Computed values

| crystal | symmetry | case | theory | remark | ²⁹Si isotropic hyperfine coupling constant [MHz] | b(²⁹Si) (A∥ = a + 2b) [MHz] |
|---|---|---|---|---|---|---|
| diamond cubic Si | Fd-3m | Ni on Si's site, charge -1, spin 1/2, about Cs symmetry, nucleus: Si with 4 Si at 2.35 to 2.40 Å, 3.64 Å from the atom with the most spin, mean of 4 alike | PBEsol on HSE06 geometries | not the lowest state that a search found; the ground state is unsure; the isotropic part lacks core polarization | -16.8 | -2.41 |